First-principles data

Q: What does DD-RSH-CAM give for S on O's site in beta-Ga2O3 (C2/m) (on the 4i site with 3 Ga neighbours at a mean 1.91 Å) (remark: an unsure finite-size correction; the host's gap may be too wide)?
A: The transition level above valence band (+6/+2) is 2.46 eV and the transition level below conduction band (+6/+2) is 3.29 eV.

Q: What does LAK on r2SCAN geometries give for an H atom (neighbours Ga at 1.63 Å (which has 3 O), Zn at 1.72 Å (3 O); nearest O at 2.67 and 2.69 Å) at an O vacancy holding one H (charge +1; as H on metal; the missing O was bonded to 1 In, 1 Ga and 1 Zn; nearest metals Zn at 1.8 Å, Ga at 2.0 Å, In at 2.7 Å, Zn at 3.3 Å and Zn at 3.4 Å) in amorphous In-Ga-Zn oxide (In:Ga:Zn = 5:1:6) (remark: such values missed their lab check, which had only other elements; a learned potential made the glass)?
A: The quadrupole coupling C_Q of ²H is 0.083 MHz and the field-gradient asymmetry η is 0.23.

Task: estimate the B3LYP-D4/C-PCM with no outer waters result for aqueous [Co(C3H3NS)(H2O)5]²⁺ (octahedral, quartet, ligand bound by 1 ring N; ligand, in any protonation state: thiazole).
Answer: O-H bond length of the most positive H 0.971 Å, zero-point energy 471.2 kJ/mol and coordination number of Co 6

Task: estimate the optB88-vdW//rev-vdW-DF2 result for SiH3 adsorbed on Ni-terminated δ-Ni2Si(100) (axes b < a < c) precovered with 1.9 (EtCp) per nm² (1.57 nm² cell) (remark: the same calculation in rev-vdW-DF2 missed its lab check on clean surfaces).
Answer: formation energy (against SiH4(g) and H2(g)) -0.97 eV

Q: What does HSE06 ΔSCF on r2SCAN+rVV10 geometries give for a C atom (in C13H17HfO4; bonded to H, 2 C and Hf; C-C 1.48 to 1.54 Å, C-Hf 2.29 Å) of the adsorbed product of the step O-Hf(MeCp)2(OMe)* + O3 → O-Hf(MeCp)(OMe)(MeCpO3)* (earlier: Hf(MeCp)2Me(OMe) binds at O-H and loses Me as CH4) on α-cristobalite SiO2(101) with 4.9 single silanols per nm² (coverage 0.61 per nm²) (remark: not checked against measurements; the product may have lower forms)?
A: The core-level C 1s binding-energy shift (relative to C bonded to H, 2 C and Hf in gaseous Hf(MeCp)2Me(OMe), 1.42, 1.42 and 2.50 Å from its heavy neighbours) is -0.55 eV.

Task: estimate the r2SCAN+rVV10 result for the reaction O-H* + WCl5 → O-WCl4* + HCl at a full inhibitor layer of bis(dimethylamino)dimethylsilane (bound by SiMe2(NMe2)2 + H* → SiC4H12N* + C2H7N; 1.8 per nm²), less one molecule per cell, on a-Al₂O₃ slab with 7.2 surface OH per nm² (1.11 nm² cell) (remark: not checked against measurements; one patch of a glass that a learned potential made; the slab has a lower form).
Answer: transition-state energy (relative to the separated reactants) -1.32 eV, activation barrier (from the adsorbed state) 0.63 eV, shift of the transition-state energy by the inhibitor (inhibited less uninhibited surface, each at its best site) 0.08 eV, reaction energy (from the separated reactants to the adsorbed products) -2.05 eV and reaction energy (from the separated reactants to the separated products) -1.64 eV

Task: estimate the rev-vdW-DF2 with spin-orbit coupling result for 4L WSe₂ (AbA/BcB/CbC/AcA) (sites lettered from the bottom, anions in capitals) (remark: not checked against measurements).
Answer: share of the conduction band minimum on layer 1 from the bottom 20 %, share of the conduction band minimum on layer 2 from the bottom 30 %, share of the conduction band minimum on layer 3 from the bottom 30 % and share of the conduction band minimum on layer 4 from the bottom 20 %

Q: What does r2SCAN+rVV10 give for 3-hexyne adsorbed on OH-covered Cu₂O(100) (5.6 bridging OH per nm²), a model for native Cu oxide (1.43 nm² cell)?
A: The shortest distance from the molecule's C to the surface's H is 2.33 Å and the net Bader charge of the adsorbed molecule is 0.01 e.

Q: What does B2GP-PLYP-D3(BJ)//ωB97X-D3(BJ) give for the gas-phase DEA channel SiH₂(thf) + e⁻ → SiH₂⁻ + THF (thf: tetrahydrofuran) (remark: not checked against measurements)?
A: The thermochemical threshold energy at 0 K is -0.06 eV.

Task: estimate the ωB97X-D3(BJ) result for gaseous Si(NMe2)3⁻ (singlet, anion of: tris(dimethylamido)silicon).
Answer: Hirshfeld charge on the Si atom 0.02 e, least positive Hirshfeld charge on one dimethylamido ligand -0.34 e and most positive Hirshfeld charge on one dimethylamido ligand -0.33 e

Task: estimate the B2GP-PLYP-D3(BJ)//ωB97X-D3(BJ) result for the gas-phase ion-pair formation e⁻ + ZnEt2(NCMe) → ZnEt(NCMe)⁺ + C2H5⁻ + e⁻ (NCMe: acetonitrile) (remark: not checked against measurements).
Answer: thermochemical threshold energy at 0 K 7.88 eV

Task: estimate the transition-state theory on r2SCAN+rVV10 result for RuO4 adsorbed on a full inhibitor layer of trimethoxy(propyl)silane (bound by Si(nPr)(OMe)3 → SiC5H13O2* + CH3O*; 1.7 per nm²) on clean TiN(100) surface (1.78 nm² cell, gas at 10 Pa) (remark: not checked against measurements; with estimated vibrations).
Answer: log10 of the equilibrium fractional coverage by the intact molecule, ignoring reactions (250 °C) 0.0

Q: What does rev-vdW-DF2 give for chd adsorbed on Rh(111) (chd: 1,3-cyclohexadiene) (remark: this method missed its lab check on binding energies)?
A: The harmonic free energy of adsorption at 10 Pa (200 °C) is -1.04 eV, the harmonic free energy of adsorption at 10 Pa (300 °C) is -0.76 eV and the harmonic free energy of adsorption at 10 Pa (400 °C) is -0.47 eV.

Q: What does HSE give for interstitial H next to interstitial H in zinc-blende InP (F-43m) (in its lowest form at each charge)?
A: The lowest principal value of the elastic dipole (positive if it expands the crystal) (charge 0) is 1.8 eV, the middle principal value of the elastic dipole (positive if it expands the crystal) (charge 0) is 2.7 eV and the highest principal value of the elastic dipole (positive if it expands the crystal) (charge 0) is 2.7 eV.

Q: What does PBE0-D3(BJ) give for gaseous Hf(GeH3)(NMe2)3?
A: The Hf-Ge distance (centre to ligand) is 2.760 Å, the Hf-N distance (centre to ligand) is 2.009 Å, the intrinsic atomic orbital charge on the central Hf is 1.23 e and the Bader charge on the central Hf is 2.26 e.

Q: What does HSE06 on r2SCAN geometries give for a Ga atom (bonded to 4 O; 3.96 Å from the defect) at an O vacancy (charge 0; the missing O was bonded to 1 In, 1 Ga and 1 Zn; nearest metals Ga at 1.6 Å, Zn at 1.8 Å, In at 2.0 Å, Zn at 3.4 Å and Ga at 3.5 Å) in amorphous mixed oxide of indium, gallium and zinc in the atomic proportions 1:2:1 (remark: such values missed their lab check; a learned potential made the glass)?
A: The quadrupole coupling C_Q of ⁷¹Ga is -11.6 MHz.